DFT results

Q: What does LDA give for monoclinic SnGe3S2Se2 (Pm) (-0.8% (001) biaxial strain)?
A: The theoretical band gap is 0.6 eV.

Task: estimate the HSE06 result for trigonal Zn3Hg3STe5 (P3m1).
Answer: theoretical band gap 0.5 eV

Task: estimate the PBE+D3(BJ) result for orthorhombic ReWTa2S8 (Pmm2) (+1% (010) biaxial strain).
Answer: theoretical band gap 0.0 eV

Task: estimate the PBEsol result for orthorhombic Mo2W3 (Fmmm).
Answer: theoretical band gap 0.0 eV